First-principles data

r2SCAN+rVV10 gives a surface Zn atom (bonded to 3 O, and to F of the adsorbate; 1.6 Å below the adsorbate-free surface's top heavy atom) beside reacted NF3 (split into NO (with O from the slab, on O), F (on In and Zn) and 2 × F (on Ga)) on InGaZnO4 (amorphous, bare surface) (adsorbed at a surface density of 0.86 × 10¹⁴ per cm²) (remark: one small patch, and a learned potential made the glass; other products may be lower) a distance from Zn to its nearest bonded O neighbour of 1.89 angstrom, a maximum Zn–O bond length of 2.07 angstrom and a d(Zn–F_ads) of 2.03 angstrom.